{"compound": "rhombohedral SbGaPAs", "space_group": "R3m", "method": "LDA", "remark": "doubtful: it relaxed to a cell whose proportions differ from the given one's by over 8%", "volume [Å³/atom]": 26.0}
{"compound": "tetragonal CaPbHf2O6", "space_group": "P4/mmm", "method": "MACE-MPA-0 (machine-learned potential)", "shear modulus (Hill average) [GPa]": 83.45, "Young's modulus (Hill average) [GPa]": 215.1, "elastic constant C11 [GPa]": 332.8, "elastic constant C12 [GPa]": 92.90, "elastic constant C13 [GPa]": 87.70, "elastic constant C33 [GPa]": 325.6}
{"compound": "Hf3TiO8", "space_group": "Cmmm", "method": "SevenNet-l3i5 (machine-learned potential)", "remark": "without LO-TO splitting", "highest zone-center phonon frequency [cm-1]": 683}
{"compound": "trigonal CaMg2Bi2", "space_group": "P-3m1", "system": "uniaxial [11-20] strain of -4.5%", "method": "WC", "lowest optical phonon at the zone centre (negative if imaginary) [cm⁻¹]": 57.11}
{"compound": "tetragonal GeBiSbSe4", "space_group": "I-4m2", "method": "SCAN", "remark": "doubtful: it includes the strain energy of another functional's geometry", "formation energy [eV/atom]": -0.15}
{"compound": "hexagonal Ru2Co3Ni5", "space_group": "P-6m2", "method": "SevenNet-0 (machine-learned potential)", "bulk modulus [GPa]": 224}
{"compound": "trigonal ordered In0.25Ga0.75Se", "space_group": "P3m1", "system": "uniaxial [11-20] strain of +1.2%", "method": "PBE+D3(BJ)", "lattice constant a [Å]": 3.835, "lattice constant c [Å]": 16.02, "density [g/cm³]": 5.167, "mean distance to the nearest neighbour [Å]": 2.513, "shortest distance from Ga to its first shell of neighbours [Å]": 2.447, "longest distance from Ga to its first shell of neighbours [Å]": 2.620}
{"compound": "tetragonal MgLaYO4", "space_group": "I4mm", "method": "PBEsol", "formation energy [eV/atom]": -3.24}
{"compound": "monoclinic Mo4S3Se4Te", "space_group": "Cm", "system": "uniaxial [010] strain of -0.8%", "method": "PBE+D3(BJ)", "volume [Å³/atom]": 19.3}
{"compound": "cinnabar-type mercuric selenide", "system": "(10-10) biaxial strain, ε_∥ = +4.5%, ε_⊥ = 0", "method": "r2SCAN+D3(BJ)", "calculated band gap [eV]": 1.35, "measured": "unstrained HgSe (F-43m): band gap 0.0 eV (zero-gap material)"}
{"compound": "monoclinic Pt3PdSi4", "space_group": "Pm", "system": "biaxially strained by +2.25% in the (010) plane", "method": "r2SCAN", "density of states within about 0.2 eV of the Fermi level [states/eV per atom]": 0.236}
{"compound": "rhombohedral Ga4AlPAs4", "space_group": "R3m", "system": "biaxially strained by -2% in the (0001) plane", "method": "PBEsol", "lattice constant a [Å]": 3.895, "lattice constant c [Å]": 49.16, "density [g/cm³]": 4.910, "mean distance to the nearest neighbour [Å]": 2.396, "shortest distance from P to its first shell of neighbours [Å]": 2.354, "longest distance from P to its first shell of neighbours [Å]": 2.374}
{"compound": "RuFe3Sn4", "space_group": "R3", "method": "LDA", "net magnetic moment [μB/atom]": 0.52}
{"compound": "rhombohedral KZn2BO3Cl2", "space_group": "R32", "system": "biaxially strained by +0.8% in the (0001) plane", "method": "PBEsol", "strain normal to the (0001) plane [%]": -1.118}
{"compound": "Ge2BiSbTe5", "space_group": "Cm", "system": "+3% biaxial strain in the (010) plane", "method": "r2SCAN", "calculated smallest direct gap [eV]": 0.431}
{"compound": "hexagonal AgIn3", "space_group": "P6_3/mmc", "method": "SevenNet-0 (machine-learned potential)", "volume [Å³/atom]": 27.4}
{"compound": "hexagonal RhCo3", "space_group": "P-6m2", "method": "PBEsol", "net magnetic moment [μB/atom]": 1.42}
{"compound": "hexagonal ordered WS1.5Te0.5", "space_group": "P-6m2", "system": "P3m1-type order, 15% pairs of dissimilar atoms", "method": "PET-MAD-S 1.6+D3(BJ) (machine-learned potential)", "bulk modulus [GPa]": 67}
{"compound": "orthorhombic HfSi3O8", "space_group": "C222", "method": "PBEsol", "formation energy [eV/atom]": -2.78}
{"compound": "rhombohedral KCu4As2", "space_group": "R-3m", "system": "biaxially strained by -1.5% in the (0001) plane", "method": "PBEsol", "density of states within about 0.2 eV of the Fermi level [states/eV per atom]": 0.267}
{"compound": "alpha-cristobalite SiO2", "space_group": "P41212", "method": "PBE", "calculated band gap [eV]": 5.61, "measured": "SiO2 (α-quartz, P3121): band gap 8.9 eV"}
{"compound": "rhombohedral strontium subnitride", "space_group": "R-3m", "method": "PET-OMAD-S (machine-learned potential)", "remark": "without LO-TO splitting", "highest zone-center phonon frequency [cm-1]": 350}
{"compound": "trigonal ordered Cd0.75Zn0.25Te", "space_group": "P3m1", "method": "Stillinger-Weber (force field)", "bulk modulus [GPa]": 46}
{"compound": "trigonal ScGe2SbTe5", "space_group": "P3m1", "system": "under 6 GPa pressure", "method": "LDA", "volume [Å³/atom]": 25.3}